Simulation summary

LAK on r2SCAN geometries gives an O atom (bonded to 2 In and 1 Ga at 1.81 to 2.14 Å) in amorphous InGaZnO4 of low density (5.53 g/cm³) (defect-free, quenched sample 1) (remark: such values missed their lab check; a learned potential made the glass) a C_Q (e²qQ/h) of ¹⁷O of 4.28 MHz.